With HSE06 (relaxed in HSE06), we obtain for Cl_i defect in amorphous In-Ga-Zn oxide, cation ratio In:Ga:Zn = 2:1:1 (at a site where it rests at charge -1 as a chloride ion, with Cl bonded to Zn at 2.42 Å, In at 2.55 Å, Zn at 2.69 Å, Fermi level at the conduction band minimum, against ½Cl2) (remark: a learned potential made the glass; not checked against measurements; one site in one model) a formation energy (charge -1) of -0.97 eV. With rev-vdW-DF2, we obtain for an ordered monolayer of the aminosilane C10H17NSi (O-H* + R-SiMe2(NMe2) → O-SiMe2R* + HNMe2, R = phenyl) on hydroxylated wurtzite ZnO(0001), with 5.6 bridging OH per nm² (remark: this kind of calculation missed its lab check; the polar slab has an unscreened field; at one density or more, includes a rearrangement of the surface) a packing density with the lowest energy per molecule (out of 2.22 and 2.77) of 2.22 molecules/nm². With ωB97M-V//ωB97X-D3(BJ), we obtain for the gas-phase reaction MoH2Cp2 + Si(NH2)(OSiH3)3 → MoH2(NH2)Cp + Si(OSiH3)3(cyclo[CHCHCHCHCH]) (second reactant: a molecular model of an amino group on oxide; surface modeled: silicon oxynitride) (remark: another of the model's groups binds in the highest saddle, which may lie too low) a Eckart tunneling factor at the highest transition state (100 °C) of 1, a Eckart tunneling factor at the highest transition state (200 °C) of 1, a Eckart tunneling factor at the highest transition state (300 °C) of 1 and a Eckart tunneling factor at the highest transition state (400 °C) of 1. Calculations on gaseous P(NMe2)2 (name: bis(dimethylamido)phosphorus) with G0W0@ωB97X-D3(BJ)//ωB97X-D3(BJ) (remark: not checked against measurements) yield a binding energy of occupied level 1 (counted from the highest, with levels of like energy grouped) of 6.3 eV, a binding energy of occupied level 2 (counted from the highest, with levels of like energy grouped) of 8.1 eV, a binding energy of occupied level 3 (counted from the highest, with levels of like energy grouped) of 8.6 eV, a binding energy of occupied level 4 (counted from the highest, with levels of like energy grouped) of 9.6 eV, a binding energy of occupied level 5 (counted from the highest, with levels of like energy grouped) of 10.3 eV and a binding energy of occupied level 6 (counted from the highest, with levels of like energy grouped) of 10.6 eV. Calculations on hexafluorobutadiene adsorbed on Si(100)-(2×1), with one F on each dimer atom (coverage 0.85 per nm², reacted: split into C4F5 (on Si) and F (on Si), 1 C-F bond opened) with HSE06-D3//r2SCAN+rVV10 (remark: not checked against measurements; other products may be lower) yield a reactive adsorption energy from the gas (negative if exothermic) of -2.62 eV. Calculations on bond scission in Al(CH₃)₃* to give Al(CH₃)₂* and CH₃* on Mo(110) with a pre-existing (CH₃)₃CN adlayer of density 2.9 nm⁻² (A = 1.75 nm²) with r2SCAN+rVV10//rev-vdW-DF2 (remark: the same calculation in rev-vdW-DF2 missed its lab check on clean surfaces' barriers; an adsorbed state may be short-lived) yield an activation barrier from the adsorbed reactant of 0.20 eV. Calculations on one Ga atom on free-standing monolayer 1H-MoS2 with Re in place of one Mo with rev-vdW-DF2 on r2SCAN+rVV10 geometries (remark: not checked against measurements) yield a barrier to pass through the sheet from where it lands of 4.28 eV. Calculations on adsorbed SiH₃(NiPr₂) on the Si₀.₅Ge₀.₅(100)-2×1 surface with singly Cl-terminated dimers (one Cl per dimer atom) (molecular adsorbate, areal density 0.82 nm⁻²) with r2SCAN+rVV10 (remark: not checked against measurements; one random arrangement of the alloy; at best metastable, as a reacted form is lower in r2SCAN+rVV10) yield an adsorption energy (negative if bound) of -0.43 eV. Calculations on the W(Hf)-Si(Hf) complex in monoclinic hafnium(IV) oxide (charge 0, spin 1, about C1 symmetry, nucleus: Hf with 7 O at 2.07 to 2.30 Å, 3.33 Å from the atom with the most spin) with DD-PBE0 on HSE06 geometries (remark: hardly checked against measurements for such a metal; the isotropic part lacks core polarization) yield an isotropic ¹⁷⁷Hf hyperfine coupling a of 13.6 MHz and an axial ¹⁷⁷Hf hyperfine coupling b (A∥ = a + 2b) of 0.46 MHz. Calculations on an O atom (bonded to 3 Ga and 1 Zn; 3.58 Å from the defect) at interstitial H (charge +1; as a hydroxyl; nearest metals Zn at 2.5 Å, Ga at 2.5 Å, Ga at 2.6 Å, Zn at 2.6 Å and Ga at 2.7 Å) in amorphous phase of In-Ga-Zn-O with 1:4:1 cation stoichiometry with LAK on r2SCAN geometries (remark: such values missed their lab check; a learned potential made the glass) yield a quadrupole coupling C_Q of ¹⁷O of -2.41 MHz. With rev-vdW-DF2, we obtain for HfI₄ adsorbed on HfN(100) exposing both Hf and N atoms a shortest bond from adsorbate Hf to surface N of 2.17 Å, a shortest bond from adsorbate Hf to surface Hf of 3.19 Å, a shortest bond from adsorbate I to surface Hf of 2.96 Å and a Hf-I bond length within the adsorbate of 2.88 Å. With r2SCAN+rVV10, we obtain for a gain peak (mostly the N-H stretch of hydrogen-bonded NH bonded to two Si) in the infrared difference spectrum (after less before, reacting groups only, field normal to the surface, 20 cm-1 line width) of the step O-H* + Hf(NMe2)4 → O-Hf(NMe2)3* + HNMe2 on β-Si₃N₄(0001) (OH: 6.0 nm⁻², NH: 6.0 nm⁻²) (simulation cell of 1.5 nm²) (remark: such values missed their lab check in r2SCAN+rVV10; the product may have lower forms) a harmonic wavenumber of 3528 cm-1. With PBEsol ΔSCF on r2SCAN+rVV10 geometries, we obtain for an N atom (in C16H41N4Ta; bonded to H, 2 C and Ta; donating an H bond to O) of reacted Ta(NtBu)(NEt2)3 (turned into C16H41N4Ta (with H2 from the slab, on O)) on amorphous Al₂O₃ with 7.2 OH groups/nm² (0.45 nm⁻² coverage) (remark: its lab check passed, but had no case like this; one small patch, and a learned potential made the glass; the surface is metastable, as it has a lower form; other products may be lower) a core-level N 1s binding energy (from the vacuum level of the adsorbate-free surface, calibrated to one measured line) of 404.28 eV. Calculations on the band of the rock of CH3 bonded to N (the 2nd highest in wavenumber of 3 such; 3 modes per cell) at the reacting site after the step O-H* + HfCp(NMe2)3 → O-Hf(NMe2)3* + CpH on α-cristobalite SiO2(101) with 4.9 single silanols per nm² (1.6 nm² cell) with GGA-PBEsol (remark: not checked against measurements; the product may have lower forms) yield an infrared intensity (per cell, field normal to the surface) of 0.4 km/mol. With HSE06 hybrid DFT, we obtain for interstitial H near the interface of amorphous Al2O3 on ZnO(11-20) (4.2 Å into the amorphous Al2O3 from interface 2, bonded to 1 O at charge +1, bonded to 1 Al at charge -1) (remark: one site in one model; one charge is only metastable; includes a wider rearrangement of the stack; not converged with the cell's size; this method missed its lab check) a transition level above valence band of ZnO (+1/-1) of 3.77 eV, a transition level below conduction band of ZnO (+1/-1) of -1.25 eV, a transition level above valence band of amorphous Al2O3 (+1/-1) of 4.10 eV and a transition level below conduction band of amorphous Al2O3 (+1/-1) of 1.34 eV. With DD-r2SCAN, we obtain for the Hᵢ-P(N) complex in wurtzite gallium mononitride (space group P6₃mc, hexagonal) (N↑ − N↓ equivalent to 1 μB at q = 0 and 0 μB at q = -1, higher-lying local minimum at q = 0) (remark: one charge is never the lowest (negative U)) a transition level above valence band (0/-1) of 1.95 eV and a transition level below conduction band (0/-1) of 1.74 eV. Calculations on the C(N)-Be(B) complex in cubic boron nitride (charge -1, spin 1/2, about C3v symmetry, nucleus: N with 3 B at 1.53 Å and 1 Be at 1.63 Å, 2.76 Å from the atom with the most spin, mean of 3 alike) with HSE06 hybrid DFT yield an isotropic ¹⁴N hyperfine coupling a of 3.81 MHz, an axial ¹⁴N hyperfine coupling b (A∥ = a + 2b) of 1.54 MHz, a quadrupole coupling eQVzz/h of ¹⁴N of -1.99 MHz, a field-gradient asymmetry η of 0.13, a net spin on the atom (in its Voronoi cell) of 0.022 electrons and a net s spin on the atom (in its PAW sphere) of 0.002 electrons. Calculations on the reaction Si-O + NH3 → Si-NH2 + H-O of one molecule with one Si-O bond in amorphous SiOₓ with x = 1.5 (modelled as Si44O66) (at one 1.62 Å bond picked as typical, with the attacked Si bonded to 3 O and 1 Si, and the leaving O to 2 Si at an angle of 150° to the bond, with the molecule beside it, before it reacts) with r2SCAN+rVV10 (remark: the glass is a bond-switching model) yield a distance from the attacked Si to the leaving O of 1.61 Å, a distance from the attacked Si to the molecule's N of 3.74 Å, a distance from the molecule's N to the transferred H of 1.02 Å and a distance from the leaving O to the transferred H of 3.05 Å. With PBE0-D3(BJ)//ωB97X-D3(BJ), we obtain for gaseous Cr(C6H6)⁻ (sextet, in loosely held pieces, anion of: (benzene)chromium) an electronic energy of the octet relative to the sextet of 0.65 eV. Calculations on Ga migration by the vacancy mechanism in RhSi (space group Pnma) (on Si's site, paired with a vacancy of Si, axes b < a < c, rich limits set by the pure elements or spontaneous vacancies, ignoring other compounds) with PBEsol on r2SCAN geometries (remark: the same calculation in r2SCAN missed its lab check; diffusion in real samples may be far faster) yield an activation energy of diffusion with equilibrium vacancies (Rh-rich) of 2.36 eV and an activation energy of diffusion with equilibrium vacancies (Si-rich) of 4.13 eV. Calculations on oxygen vacancy (V_O) in the vicinity of the HfSiO₄/Si(001) interface (0.8 Å into the amorphous HfSiO4 from interface 1, the upper (001) face of Si against HfSiO4, at a site bonded to 2 Si, Fermi level at the VBM of Si, against O2 molecules) with HSE06 hybrid DFT (remark: one site in one model; a nearby site is lower; a lower state of another sort isn't counted; not checked against measurements) yield a formation energy (charge +1) of 5.75 eV and a formation energy (charge 0) of 5.15 eV. With PBE0-D3(BJ)/SMD//B3LYP-D4, we obtain for the aqueous cleavage of the Si-N bond of Si(NH2)3-NH2 (a cluster model of silicon nitride) by HF (1 further explicit water, etchant at 1 mol/L, associative path) (remark: this method missed its lab check; ωB97M-V's Si-N barriers are far below those from measured etch rates) a Gibbs energy barrier at 25 °C (largest rise from the reactants or any minimum reached first) of 23.1 kJ/mol and a log10 of the Eyring rate per bond in s⁻¹ (25 °C, 1 mol/L of etchant) of 8.8. Calculations on the Br adatom on the (111) surface of copper (Cu) (space group Fm-3m, cubic) (stepped (332) slab, no reconstruction, step type: B (close-packed, triangular microfacet), terrace width: 11.7 Å, coverage: 1 Br per 7.6 Å of step, site: step, bonded neighbors: 2 edge Cu) with RPBE on rescaled PBEsol geometries (remark: not checked against measurements) yield an energy relative to its best terrace site of -0.30 eV. Calculations on anion-doped polar o-ZrO₂ with 1.56% of the anion sites occupied by C and 1.56% of the O sites vacant as charge compensation (zero stress, Zr₃₂CO₆₂ supercell, homogeneous polarization switching via the tetragonal phase) with r2SCAN+rVV10 yield a mean travel of the anions relative to the cations of 0.493 Å and an effective charge of an anion over its travel of -2.02 e. Calculations on Tc(C) in carbon (C) (space group Fd-3m, cubic) (charge +1, spin 1, about Td symmetry, nucleus: Tc with 12 C at 1.84 to 2.58 Å, part of the defect and with the most spin) with DD-PBE0 on HSE06 geometries yield a net spin on the atom (in its Voronoi cell) of 1.550 electrons. Calculations on the Y(Hf)-F(O) complex in hafnium zirconate (HfZrO₄) (space group Pc, monoclinic) (polar orthorhombic phase, Hf and Zr in alternate (001) planes, charge -1, spin 1/2, on the O site with 1 Hf and 2 Zr at a mean 2.11 Å, about C1 symmetry, nucleus: O with 2 Zr at 2.03 to 2.22 Å, 1 Hf at 2.11 Å and 1 Y at 3.00 Å, 2.22 Å from the atom with the most spin) with HSE06 hybrid DFT (remark: this charge is never the stable one) yield a principal ¹⁷O hyperfine value (smallest in size) of -0.15 MHz, a principal ¹⁷O hyperfine value (middle in size) of 0.33 MHz, a principal ¹⁷O hyperfine value (largest in size) of -12.9 MHz and a core-polarization part of the isotropic ¹⁷O hyperfine coupling of 2.67 MHz. Calculations on the prereaction complex for gas-phase formation of NbFI₄ and HF from NbF₂I₃ and HI by protonolysis (multiplicity: singlet) with ωB97X-D3(BJ) yield an entropy at 298 K and 1 bar relative to the separated reactants of -134.8 J/(mol K) and a total Hirshfeld charge on the first reactant's atoms of -0.19 e. With r2SCAN meta-GGA, we obtain for the As_Si + H_i defect complex in nickel monosilicide (NiSi) (space group Pnma, orthorhombic) (MnP structure type, 96-site supercell model, r = 2.61 Å, 2 common host neighbors, H next to 3 Ni and 2 Si) (remark: not checked against measurements) a binding energy (positive if they attract) of -0.040 eV. With r2SCAN meta-GGA, we obtain for an O atom (bonded to 1 In and 2 Ga; 3.04 Å from the defect) (the higher in coupling of 2 such) at an O vacancy holding one H (charge -1; as H on metal; the missing O was bonded to 1 In and 2 Ga; nearest metals Ga at 1.4 Å, Ga at 1.6 Å, In at 2.4 Å, Ga at 2.8 Å and Ga at 3.4 Å) in amorphous oxide of In and Ga in the atomic ratio 1:5 (remark: such values missed their lab check; a learned potential made the glass; metals trap two of the electrons, and in HSE06 such forms are almost never as stable as charge +1) a quadrupole coupling C_Q of ¹⁷O of 5.96 MHz and a field-gradient asymmetry η of 0.58. With HISS, we obtain for the near-interfacial N_Si defect with H incorporated in Si₄O₅N₂-on-Si(001) (at a depth of 7.3 Å in the Si from interface 1) (remark: one site in one model; shallow levels aren't counted; the passivant doesn't stay bonded at the defect) a stable charge across the gap of Si of 0.00 e. Calculations on the Si(Y)-N(O) complex in bixbyite yttrium sesquioxide (charge 0, C1 symmetry, local vibrational mode: the highest of 4, mainly a stretch of Si-N) with PBEsol at r2SCAN's lattice (remark: its lab check passed, but had no case like this) yield a harmonic wavenumber of 771 cm-1. With ωB97M-V/SMD//B3LYP-D4 with no outer waters, we obtain for the aqueous conversion of [Zr(H3SiO4)(OH)2(H2O)3]⁺ (distorted octahedral, singlet, ligand bound by 1 O, protonated at O ×3) to [Zr(H3SiO4)(OH)2(H2O)5]⁺ (dodecahedral, singlet, ligand bound by 1 O, protonated at O ×3) (balanced by liquid water; ligand, in any protonation state: silicate) (remark: not checked against measurements) a standard Gibbs energy change at 25 °C of 37.6 kJ/mol.